DFT results

* ν-samarium orthoborate, (1 0 0)-oriented surface, O termination above O and Sm, from the bulk band edges: hybrid DFT (HSE06) (remark: 4f levels left out) IP 7.06 eV
* wurtzite InP [P63mc], Si on P's site, in the growth that favours it most: r²SCAN+rVV10 with HSE06 band edges formation energy with the Fermi level at midgap 0.97 eV
* Bi2TiO5 [Pnma, #62], (0 0 1)-oriented surface, Bi termination above O and O: DFT (r2SCAN) surface formation energy 0.37 J m⁻²
* NdCu4Al8 [I4/mmm, #139], (1 1 0)-oriented surface, half a plane of NdCu2 termination above 2 Al: DFT (r2SCAN) surface formation energy 1.42 J m⁻²
* CaCoSi [P4/nmm, #129], Co and Si on each other's sites, charge: 0: r²SCAN+rVV10 antisite pair formation energy (nearby sites) 2.87 eV
* Sc2WMn3 [C2/m, #12], (0 0 1)-oriented surface, half a plane of Mn termination above Sc: DFT (r2SCAN) outward displacement of the outermost Mn atoms relative to the slab centre 0.02 Å
* Ba3MgSb2O9 [P63/mmc], Sb on Mg's site, in the growth that favours it most: r²SCAN with HSE06 band edges (remark: further charges may be stable) formation energy with the Fermi level at midgap 0.23 eV
* monoclinic zirconium oxide, complex of Ca on the Zr site and Hf on the Zr site: PBE0 (remark: the host may rearrange around Ca_Zr–Hf_Zr(0)) transition level (0/2-) above Ev 1.63 eV
* Mg4RhCu [I422], (110) surface, ending in 2 Mg over Mg: DFT (r2SCAN) electron work function 3.67 eV
* γ-TeO2 [P212121], (011) surface, ending in Te over 2 O, from the bulk band edges: DFT (r2SCAN) IP 6.47 eV
* Sb2Te2S [Pnma, #62], (0 1 0)-oriented surface, Sb2Te2S termination above Sb2Te2S, from the bulk band edges: hybrid DFT (HSE06) conduction band minimum below the vacuum level 4.31 eV
* CdI2-type vanadium(II) iodide, (0001)-oriented surface, I termination above V, from the bulk band edges: hybrid DFT (HSE06) conduction band minimum below the vacuum level 2.50 eV
* Ag2CuPS4 [I-4, #82], (0 0 1)-oriented surface, Cu (out of AgCu) termination above 2 S, from the bulk band edges: DFT (r2SCAN) conduction band minimum below the vacuum level 3.83 eV
* ZrBe2 [P6/mmm, #191], dilute Mo solute: DFT (r2SCAN) (remark: it replaces Zr) enthalpy of solution at saturation 0.86 eV, volume change ΔV -11.6 Å³ per solute atom
* CaSnTeO6 [P-31c, #163], (10-12)-oriented surface, 2 O termination above O, from the bulk band edges: DFT (r2SCAN) IP 7.94 eV
* SrVHTeO6 [P21/c, #14], (1 0 0)-oriented surface, SrHO termination above O, from the bulk band edges: DFT (r2SCAN) conduction band minimum below the vacuum level 2.83 eV